r2SCAN+rVV10 gives F4O8Pb3Re2 (space group C2, No. 5) a calculated minimum direct band gap of 3.68 eV.